DFT results

[DFT-PBEsol] AgNbN2 (R-3m), on the lattice of NaNbN2: calculated E_g^dir = 0.890 eV
[DFT-PBE] MnZrO3 (R3c): average volume per atom = 12.3 Å³ per atom